{"compound": "Sr2La2MgRuO8", "space_group": "P4/mmm, #123", "method": "r2SCAN meta-GGA", "states at the Fermi level per eV per atom of its element (Sr 4d)": 0.026, "states at the Fermi level per eV per atom of its element (La 5d)": 0.006, "states at the Fermi level per eV per atom of its element (La 4f)": 0.003, "states at the Fermi level per eV per atom of its element (Ru 4d)": 0.98, "states at the Fermi level per eV per atom of its element (O 2p)": 0.055}